Calculated properties

C2H9Ag2N2S3Sb (space group Pc, #7) by r2SCAN+rVV10 => bulk modulus 27 GPa
LaMn6GaGe5 (space group Amm2) by r²SCAN => bulk modulus 74 GPa
Ta2RhAl3 (space group P63/mmc) by r²SCAN => bulk modulus 191 GPa
KTh2(PO4)3 (space group C2/c, #15) by r²SCAN => bulk modulus 93 GPa
Ba6Ni25S27 (space group Pm-3m, #221) by r²SCAN => bulk modulus 67 GPa
C12H12CdO6 (space group C2/c, #15) by r2SCAN+rVV10 => bulk modulus 17 GPa
In3AlO6 (space group R-3, #148) by r²SCAN => bulk modulus 181 GPa
Gd3ZrO (space group Pm-3m) by r²SCAN => bulk modulus 64 GPa
Ca5Mg2 (space group R-3m, #166) by r²SCAN => bulk modulus 22 GPa
La3SiBr3 (space group I4132) by r2SCAN+rVV10 => bulk modulus 35 GPa
K4SnSe4 (space group Pnma, #62) by r2SCAN+rVV10 => bulk modulus 17 GPa
BaSc2Sb2 (space group I4/mmm, #139) by r2SCAN+rVV10 => bulk modulus 41 GPa
C9H10O2 (space group P21) by r2SCAN+rVV10 => bulk modulus 12 GPa
Mg2Ni3Zn (space group R-3m, #166) by r²SCAN => bulk modulus 122 GPa
CaCoOS (space group P6_3mc, #186) by r²SCAN => bulk modulus 78 GPa
BaSr4Ca (space group P4/mmm, #123) by r²SCAN => bulk modulus 12 GPa
Ge2S5 (space group P-1, #2) by r2SCAN+rVV10 => bulk modulus 12 GPa
Lu2CuB4O10 (space group P2_1/c, #14) by r²SCAN => bulk modulus 208 GPa
AuAs3Te4 (space group I4/mmm, #139) by r2SCAN+rVV10 => bulk modulus 74 GPa
La4IrAsSe2 (space group P2/m) by r2SCAN+rVV10 => bulk modulus 69 GPa
Mg2AgAu4In (space group R-3m, #166) by r²SCAN => bulk modulus 104 GPa
ScTiN2 (space group R-3m) by r²SCAN => bulk modulus 254 GPa
Hf4Ir7Ge6 (space group Im-3m, #229) by r²SCAN => bulk modulus 222 GPa
Ba2Pt4ZnGa3 (space group P-4m2, #115) by r²SCAN => bulk modulus 93 GPa